DFT results

The reaction [CH3O3S]* + Ru(tmm)(CO)3 → [CH3O3S]Ru(tmm)(CO)2* + CO (Ru(tmm)(CO)3 = tricarbonyl(trimethylenemethane)ruthenium) at a full inhibitor layer of methanesulfonic acid (bound by MeSO3H + OH* → CH3SO3* + H2O; 3.4 per nm²), less one molecule per cell, on OH-terminated amorphous SiO2 (4.1 OH nm⁻²) (1.45 nm² supercell, gas pressure 10 Pa) was studied in transition-state theory on ωB97M-V//r2SCAN+rVV10 (remark: not checked against measurements; an unconfirmed saddle; one patch of a glass that a learned potential made; the slab has a lower form; with estimated vibrations), where its lg(k/s⁻¹) for the reaction starting from the adsorbed state, 250 °C equals -5.6. The reaction OctSH → C8H17S* + H* (by C-H scission; OctSH = 1-octanethiol) on bare Ru(0001) (1.57 nm² cell, gas at 10 Pa) was studied in transition-state theory on optB88-vdW//r2SCAN+rVV10 (remark: r2SCAN+rVV10 missed its lab check on sticking probabilities; crowded by its periodic images; with estimated vibrations), where its lg(k/s⁻¹) for the reaction starting from the adsorbed state, 250 °C equals 5.4. The reaction MoO2Cl2 → MoO2Cl* + Cl* at a full inhibitor layer of ethanol (bound by EtOH + OH* → C2H5O* + H2O; 5.9 per nm²) on OH-terminated amorphous HfO2 (6.7 OH nm⁻²) (1.19 nm² supercell, gas pressure 10 Pa) was studied in transition-state theory on HSE06-D3(BJ)//r2SCAN+rVV10 (remark: not checked against measurements; one patch of a glass that a learned potential made; with estimated vibrations), where its lg(k/s⁻¹) for the reaction starting from the adsorbed state, 400 °C equals 4.0. The reaction N-H* + MoCp2H2 → N-MoH(C5H5)2* + H2 (MoCp2H2 = bis(cyclopentadienyl)dihydridomolybdenum) at a full inhibitor layer of acetylacetone (enol) (bound by Hacac + NH2* → C5H7O2* + NH3; 3.4 per nm²), less one molecule per cell, on amorphous Si3N4 with 4.3 NH2 and 4.3 NH per nm² (1.16 nm² cell, gas at 10 Pa) was studied in transition-state theory on HSE06-D3(BJ)//r2SCAN+rVV10 (remark: not checked against measurements; a spectator ligand has slipped on or left its metal; an unconfirmed saddle; its edge-sharing tetrahedra may be unusually reactive; one patch of a glass that a learned potential made; the slab has a lower form; with estimated vibrations), where its lg(k/s⁻¹) for the reaction starting from the adsorbed state, 250 °C equals -21.3. Within transition-state theory on HSE06-D3(BJ)//r2SCAN+rVV10, the reaction O-H* + Hf(NMe2)4 → O-Hf(NMe2)3* + HNMe2 (Hf(NMe2)4 = tetrakis(dimethylamido)hafnium) at a full inhibitor layer of butylphosphonic acid (bound by BuPO3H2 + OH* → PC4H10O3* + H2O; 5.4 per nm²), less one molecule per cell, on OH-terminated amorphous Al2O3 (7.2 OH nm⁻²) (1.11 nm² supercell, gas pressure 10 Pa) (remark: not checked against measurements; from a constrained structure, not a true saddle; one patch of a glass that a learned potential made; the reference layer relaxed to a lower form; the slab has a lower form; with estimated vibrations) is found to have a lg(k/s⁻¹) for the reaction starting from the adsorbed state, 250 °C of -47.9.